DFT results

r2SCAN predicts that IrSnV in F$\bar{4}$3m, cubic (remark: signs depend on the cell's orientation) has an electro-optic coefficient r$_{41}$ of -1.91 pm/V.